Computed values

DFT-PBE predicts that the (100) facet of tetragonal sodium iron arsenide (NaFeAs) in P4/nmm (7.9 Å film) (remark: doubtful) has a surface formation energy of 0.7 J m-2.

PET-OMat-S (machine-learned potential) predicts that the (100) orthorhombic TiVSi$_{2}$ surface in Immm (6.8 Å film) has a surface formation energy of 1.7 J m-2.

rVV10 predicts that the (100) surface of Cu2Sb-type MnAlGe in P4/nmm (9.6 Å film) (remark: doubtful: it includes the strain energy of another functional's geometry) has a surface formation energy of 1.5 J m-2.

PET-OMat-S (machine-learned potential) gives the (100) tetragonal CoGa$_{3}$ surface in P4$_{2}$/mnm (15.7 Å film) a surface formation energy of 1.4 J m-2.